First-principles data

Si<sub>3</sub>NbN<sub>4</sub> [Pm-3m]
functional: LDA
electronic DOS in a window of about ±0.2 eV centered on the Fermi energy: 0.415 states/eV per atom

intermetallic Ta<sub>2</sub>Be [I4/mcm]
functional: LAK
electronic DOS in a window of about ±0.2 eV centered on the Fermi energy: 0.529 states/eV per atom

Ag [Fm-3m], -1.5% biaxial strain in the (001) plane
functional: SCC-DFTB (tight binding)
electronic DOS in a window of about ±0.2 eV centered on the Fermi energy: 0.336 states/eV per atom
Fermi velocity averaged over the Fermi surface: 11.69 10⁵ m/s
ΔE vs. the undeformed cell: 0.947 meV/atom
mean in-plane normal stress in the tension-positive convention: -0.682 GPa

niobium titanium nitride (NbTi<sub>3</sub>N<sub>4</sub>) [P4/mmm]
functional: PBE+SOC
electronic DOS in a window of about ±0.2 eV centered on the Fermi energy: 0.411 states/eV per atom

rock-salt HfC [Fm-3m], +3% shear strain between [001] and [110]
functional: PBEsol
electronic DOS in a window of about ±0.2 eV centered on the Fermi energy: 0.146 states/eV per atom
ħω_p (directional average): 3.604 eV
(ρλ)_avg over directions: 26.77 10⁻¹⁶ Ω m²
ΔE vs. the undeformed cell: 5.986 meV/atom
tangential stress: 5.215 GPa

rock-salt niobium monocarbide [Fm-3m], -1.6% biaxial strain in the (001) plane
functional: PBE+SOC
electronic DOS in a window of about ±0.2 eV centered on the Fermi energy: 0.349 states/eV per atom
Fermi velocity averaged over the Fermi surface: 8.293 10⁵ m/s

LuNi<sub>2</sub> Laves phase [Fd-3m]
functional: PBEsol
electronic DOS in a window of about ±0.2 eV centered on the Fermi energy: 0.622 states/eV per atom

lanthanum cadmium germanide (LaCd<sub>2</sub>Ge<sub>2</sub>) [P-3m1]
functional: PBE+D3(BJ)
electronic DOS in a window of about ±0.2 eV centered on the Fermi energy: 0.467 states/eV per atom